{"compound": "Zr2Se3S3", "space_group": "Pm", "system": "(10-3) surface", "method": "r2SCAN+rVV10", "surface energy [J m⁻²]": 0.31}
{"compound": "delafossite-type NdCuO2", "system": "temperature: 300", "method": "Boltzmann equation in the hybrid HSE06", "average κL at room temperature (HSE06, BTE) [W/(m K)]": 18.40, "phonon thermal conductivity κph in the direction where it is lowest, from the Boltzmann equation with HSE06 at room temperature [W/(m K)]": 16.97, "κL anisotropy (max/min) at room temperature from the HSE06 phonon BTE": 1.25, "average phonon broadening relative to mode frequency at room temperature from the BTE with the HSE06 hybrid functional [%]": 2.47, "coherence fraction κC/κL at room temperature (HSE06, BTE) [%]": 0.74}
{"compound": "orthorhombic intermetallic CoPd", "space_group": "Cmcm, orthorhombic", "method": "phonons alone in PBEsol, with the spins held in order, at 300 K", "phonon-limited electron mean free path at room temperature [nm]": 51.5, "phonon-limited electrical resistivity at room temperature [micro-ohm cm]": 3.62}
{"compound": "tetragonal gallium tin telluride Ga2SnTe", "space_group": "I-42d, tetragonal", "system": "gap: own, wavelength: 589, thickness: 500", "method": "r2SCAN with independent particles and r2SCANh's gap", "variation of the optical absorption onset with polarisation [eV]": 0.05, "optical absorption coefficient α at 589 nm [per μm]": 43.69, "maximum theoretical power conversion efficiency (PCE) of a solar absorber layer 500 nm thick [%]": 22.5, "high-frequency dielectric constant ε∞ in the independent-particle approximation": 14.11}